Simulation summary

Calculations on Cl at a vacancy trap on the C sublattice of tantalum hemicarbide (Ta2C) (space group P-3m1) with r²SCAN (remark: not checked against measurements; the lowest interstitial has a host atom off its site, which may take a high barrier to reach; in the undisturbed crystal it would dissolve less, bind to vacancies more strongly and perhaps move faster) yield a log10 of the vacancies per host atom needed to trap half of the Cl (100 °C) of -48.2, a log10 of the vacancies per host atom needed to trap half of the Cl (400 °C) of -26.4 and a log10 of the vacancies per host atom needed to trap half of the Cl (800 °C) of -16.2.